DFT results

indium oxychloride (InOCl) (Pmmn), gap: own, wavelength: 2000, thickness: 500 by r2SCAN+rVV10 → birefringence at 2000 nm 0.110, Abbe number 22.2
KTlTe3 (Imm2), gap: own, wavelength: 2000, thickness: 500 by r2SCAN+rVV10 → birefringence at 2000 nm 2.163